{"formula": "Mg2ZnCdO4", "sg": "I-4", "xc": "MACE-MPA-0 (machine-learned potential)", "E_form [eV atom⁻¹]": -2.04}